DFT results

CuRh8 in I4/mmm / PET-OMat-S (machine-learned potential) / formation enthalpy 0.0 eV per atom
Nb2S5 in C2/m / PBEsol / formation enthalpy -0.7 eV per atom
MnRh2Cd4 in P4/mmm / optB88-vdW (remark: doubtful: it includes the strain energy of another functional's geometry) / formation enthalpy 0.0 eV per atom
AgHg2La8 in C2/m / PBEsol / formation enthalpy -0.2 eV per atom